- Rh3Te8 (P21212): r2SCAN meta-GGA energy given off on taking up solid S 0.17 eV per S atom
- D019 Co₃Pt: r2SCAN meta-GGA energy given off on taking up solid S 0.92 eV per S atom, mass that the first step takes up as S 21.6 %
- CdI2-type NiTe₂: r2SCAN+rVV10 energy given off on taking up solid S 0.33 eV per S atom
- Fe2 Hf1 Pt5 (P4/mmm): r2SCAN meta-GGA (remark: the crystal is unstable) energy given off on taking up solid S 0.85 eV per S atom